First-principles data

1. trigonal ZrMoN$_{2}$ [P$\bar{3}$m1, no. 164], +2% uniaxial strain along [0001], other dimensions held: PET-OMat-S (machine-learned potential) E$_{strain}$ 6.791 meV/atom, applied uniaxial stress (σ > 0 for tension) 9.864 GPa